First-principles data

Mn substituting for Si at the (131) twin boundary in C54 TiSi2 (substituting for Si 1.8 Å from the boundary plane, one solute atom per 0.73 nm², with a the shortest axis and c the longest) was studied in r2SCAN meta-GGA (remark: not checked against measurements), where its segregation energy from a substitutional site in bulk TiSi2 (negative if bound) equals -0.38 eV.
Within LAK on r2SCAN geometries, an O atom (bonded to 3 In and 1 Zn; 2.77 Å from the defect) at interstitial H (charge -1; as H on metal; nearest metals Zn at 1.9 Å, In at 2.0 Å, Zn at 2.1 Å, Zn at 2.8 Å and In at 3.3 Å) in non-crystalline In-Zn oxide of metal composition In:Zn = 2:1 (remark: such values missed their lab check; a learned potential made the glass; usually not the lowest form at this charge) is found to have a quadrupole coupling C_Q of ¹⁷O of 2.33 MHz.
cyclo[CCCH<sub>2</sub>CH<sub>2</sub>CCCHCH]* + O* → cyclo[CCCH<sub>2</sub>CHCCCHCH]* + OH* on Ir(100) was studied in r2SCAN+rVV10//rev-vdW-DF2 (remark: not checked against measurements), where its reaction energy (each species adsorbed separately) equals -0.22 eV.
Ta in an interstitial position (Ta<sub>i</sub>) in baddeleyite-type HfO<sub>2</sub> (lowest formation energy configuration for each q) was studied in DD-r2SCAN (remark: the supercell may bias an open shell's anisotropy; not checked against measurements), where its lowest principal value of the elastic dipole (positive if it expands the crystal) (charge 0) equals 5.6 eV, its middle principal value of the elastic dipole (positive if it expands the crystal) (charge 0) equals 17.7 eV and its highest principal value of the elastic dipole (positive if it expands the crystal) (charge 0) equals 28.3 eV.